First-principles data

Formula  Space group  Case  Functional  Remark  Result
H-covered 4H-SiC(000-1) with bilayer steps  -  band of the Si-H stretch of SiH bonded to three C (2 modes per cell) at the reacting site before the step H* + H* → H2(g) (at two neighbouring atoms of a step's edge (Si-H and Si-H); with very narrow terraces), 2.6 nm² cell  rev-vdW-DF2  -  harmonic wavenumber (intensity-weighted mean) 2069 cm-1
2H-WS2  P63/mmc  F on S's site, with the pure elements as reservoirs  r²SCAN+rVV10 with HSE06 band edges  not checked against measurements  formation energy with Fermi level in mid gap -0.16 eV; most stable charge with Fermi level in mid gap 0.00 e
polar orthorhombic (Pca21) Hf0.5Zr0.5O2 with Ga on 12.5% of the cation sites and compensating vacancies on 3.12% of the O sites  -  (001) film at 0% biaxial strain, one quasi-random Hf14Zr14Ga4O62 cell, single domain, axis 1 the long one and 3 along the polarization as counted from fluorite  r²SCAN+rVV10  not checked against measurements  piezoelectric constant d33,f of a clamped film (along its normal) -3.39 pm/V
aqueous ligand substitution [MoO2(OH)2(H2O)] + C2H2O4 → [MoO2(C2O4)(H2O)2] + H2O  -  ligand, in any protonation state: oxalate  DLPNO-CCSD(T)/CBS//B3LYP-D4 plus ωB97M-V/SMD solvation with no outer waters  not checked against measurements, and ωB97M-V/SMD's mean absolute error on binding constants is 8.1 log units  log10 of the equilibrium constant at 25 °C 3.9
the aqueous equilibrium [Ti(OH)4(H2O)2] + HCO3⁻ + H⁺ ⇌ [Ti(HCO3)(OH)3(H2O)2] + H2O  -  ligand, in any protonation state: carbonate  PBE0-D3(BJ)/SMD//B3LYP-D4 with no outer waters and a literature proton hydration energy  not checked against measurements, and ωB97M-V/SMD's mean absolute error on binding constants is 8.1 log units  log10 of the equilibrium constant at 25 °C 10.4
interfacial H in the Mo(110)/Si3N4(0001) coincidence interface (beta polymorph of Si3N4)  -  1 solute per 1.05 nm², 15:2 surface unit cell match, twist angle 19.5°, Si3N4 strain 3.6% and 1.5%  DFT-PBEsol  not checked against measurements; an idealized interface, with no sites tried inside the Si3N4  segregation energy from an interstitial site in bulk Mo (negative if bound) (most stable site) -1.02 eV
interstitial H in amorphous In-Ga-Zn oxide (In:Ga:Zn = 2:1:2)  -  mean over samples  HSE06 (relaxed in HSE06)  a learned potential made the glass; the activation energy is too high, to judge by measurements  long-range migration barrier from the deepest site (charge +1) 1.35 eV
gaseous WF2(OH)4  -  -  PBE0-D3(BJ)  -  W-F distance (centre to ligand) 1.887 Å; shortest W-O distance (centre to ligand) 1.854 Å; longest W-O distance (centre to ligand) 1.906 Å; intrinsic atomic orbital charge on the central W 2.22 e; Bader charge on the central W 3.36 e